Simulation summary

According to PBEsol, Fe2Ni5 (space group R-3m) has a lattice constant a of 2.458 Å, a lattice constant c of 42.53 Å, a density of 9.066 g/cm³, a mean distance to the nearest neighbour of 2.453 Å, a shortest distance from Fe to its first shell of neighbours of 2.458 Å and a longest distance from Fe to its first shell of neighbours of 2.561 Å.